First-principles data

1. BiLi5O5 (C2/m, no. 12): DFT-r2SCAN bulk/shear modulus ratio 1.56, longitudinal speed of sound 5.96 km s⁻¹, transverse elastic wave velocity vt 3.51 km s⁻¹, average sound velocity 3.89 km s⁻¹, ΘD 528 K, amorphous limit of the lattice thermal conductivity 1.5 W m⁻¹ K⁻¹
2. TiCo3Ir2Al2 (P-4m2): r2SCAN + SOC MAE density -3.46 MJ/m³, magnetic anisotropy ΔE -0.75 meV per magnetic atom, magnetization due to electron spin 0.53 T
3. Al2MgSr6 (Immm, no. 71): DFT-r2SCAN C44 11.9 GPa, C55 12.5 GPa, C66 14.8 GPa
4. C5H8CuO5 (P2_1/c, no. 14): DFT-HSE06 theoretical minimum direct energy gap 4.36 eV
5. SrPtBr4 (I-4m2): r2SCAN+rVV10 formation energy relative to the convex hull 88 meV per atom, cohesive energy of the solid 3.61 eV/atom, crystallographic density Dx 5.16 g/cc, formation energy per atom including spin-orbit coupling -1.258 eV/atom
6. Cr4InAgS8 thiospinel: r2SCAN shifted to the HSE06 gap static refractive index n(0) 2.89, optical permittivity ε_opt 8.36, n(589 nm) 3.46, direct absorption onset at α = 1 μm⁻¹ 2.04 eV, theoretical onset–gap separation (E_onset − E_gap) 0.75 eV, direct absorption onset at α = 10 μm⁻¹ 2.34 eV
7. CuZn7 (P-6m2): DFT-r2SCAN C11 165 GPa, C12 64.7 GPa, C13 74.4 GPa, C33 203 GPa, C44 75.0 GPa
8. IrTe2Cl (R3m, no. 160): r2SCAN+rVV10 average volume per atom 27.9 A^3/atom